{"compound": "CuCo2O3", "space_group": "P-3m1", "method": "r2SCAN+U", "cell volume per atom [Å^3/atom]": 10}